Calculated properties

Crystal	Symmetry	Theory	Remark	Result
R-3m BaGeF6(01-12) on I-42d AgInSe2(110)	-	r2SCAN+rVV10 with HSE06 band edges	-	valence offset (film less substrate) -5.03 eV; conduction offset (film less substrate) 2.64 eV
Fd-3m La2Hf2O7(110) on Fd-3m C(110)	-	r2SCAN+rVV10 with HSE06 band edges	-	valence offset (film less substrate) -1.48 eV; conduction offset (film less substrate) -0.885 eV
tetragonal HgCdTe2(001) [zincblende (100)]/orthorhombic SrZnO2(101) junction	-	r2SCAN+rVV10	-	work of separation 0.621 J/m²; shortest distance across 2.45 Å; interface dipole 1.02 eV
MnNi7As2	I4/mmm	r2SCAN	-	density 8.24 g/cm³; energy above competing phases 49 meV/atom; cohesive energy 4.34 eV/atom; states at Fermi level 0.62 per eV per atom
Fd-3m Co3O4(110) on P-4m2 Ga2AsP(100) [zincblende (110)]	-	r2SCAN+rVV10 with HSE06 band edges	-	valence offset (film less substrate) -1.64 eV; conduction offset (film less substrate) -0.200 eV
TaN(10-11) [P-62m]/cubic BeS(100) interface, fit 2	-	r2SCAN+rVV10 with HSE06 band edges	this method failed a lab check: a barrier's change between two metals on one substrate	electron barrier 1.82 eV; hole barrier 2.25 eV
ordered TiGe0.25Si1.75	I212121	r2SCAN	-	volume 14.2 Å³ per atom
tetragonal TaRu(101)/hexagonal Cr2AlC(10-10) junction	-	r2SCAN+rVV10	-	work of separation 3.26 J/m²; shortest distance across 2.10 Å; contact potential 0.174 eV
trigonal AgScSe2(0001)/trigonal La2O3(0001) junction	-	r2SCAN+rVV10 with HSE06 band edges	-	valence offset (film less substrate) 2.31 eV; conduction offset (film less substrate) -1.62 eV
Sc2NiAl8	P4/mmm	r2SCAN	-	density 3.35 g/cm³; energy above competing phases 4 meV/atom; cohesive energy 4.27 eV/atom; states at Fermi level 0.28 per eV per atom
cubic Nb(111)/rhombohedral MnTiO3(0001) junction	-	r2SCAN+rVV10	this method failed a lab check: work of separation	work of separation 2.36 J/m²
tetragonal Pd4S(110)/hexagonal MoN(10-11) junction, fit 3	-	r2SCAN+rVV10	-	work of separation 3.09 J/m²; shortest distance across 2.02 Å; contact potential 1.04 eV
tetragonal PtS(101)/cubic SrO(100) junction	-	r2SCAN+rVV10	-	work of separation 1.25 J/m²; shortest distance across 2.18 Å; interface dipole 2.65 eV
cubic Ag(111)/orthorhombic MgSiN2(100) junction, fit 2	-	r2SCAN+rVV10	this method failed a lab check: work of separation	work of separation 1.32 J/m²
cubic SrSe(100)/monoclinic ScNbO4(010) junction	-	r2SCAN+rVV10 with HSE06 band edges	-	valence offset (film less substrate) 2.97 eV; conduction offset (film less substrate) 0.769 eV
P63/mmc Al5C3N(0001) on P42/mnm TiO2(110)	-	r2SCAN+rVV10	-	work of separation 0.933 J/m²; shortest distance across 1.91 Å; interface dipole -0.700 eV